Computed values

| Crystal | Symmetry | Case | Method | Remark | Result |
|---|---|---|---|---|---|
| Cr3Si | Pm-3n | - | SCAN | - | density of states within about 0.4 eV of the Fermi level 0.642 states/eV per atom |
| tetragonal tungsten silicide | - | (101) face, d_slab = 6.0 Å | GGA-PBEsol | doubtful: it includes the strain energy of another functional's geometry | surface energy 2.5 J/m2 |